Calculated properties

formula & space group & system & theory & remark & result \\
\hline
Heusler TiAlRu2 & Fm-3m & - & SCAN & doubtful & DOS within ~0.4 eV of EF 0.698 states/eV per atom \\
CrNbS₂Se₂ & P2/m, #10 & 2D sheet, thickness of 2 layers & GGA-PBE & - & DOS within ~0.2 eV of EF 0.344 states/eV per atom; spin polarization P close to the Fermi level 15.00 %; maximum atom-resolved spin moment 2.845 Bohr magnetons \\
VOCl & Pmmn, #59 & Se_Cl, biaxial ε∥ = +1.5% on (001), 12.5% Se & rVV10 & - & theoretical ε(lowest unoccupied) − ε(highest occupied) 0.000 eV \\
TaWS4 & P-6m2 & neutral S vacancy (next to 3 Ta), 24-atom cell, from the pure elements & WC & doubtful: it includes the strain energy of another functional's geometry & defect formation energy 3.22 eV \\